DFT results

A neutral Se-on-S antisite (site 2 of 3) in Ge7S3SeTe3 (P1) (70-atom cell, from the pure elements) was studied in SG4 (remark: doubtful: it includes the strain energy of another functional's geometry), where its formation energy equals -0.10 eV. Within HSE06, La6PdPt3Ge4 (No. 5) is found to have an average volume per atom of 25.4 Å^3/atom.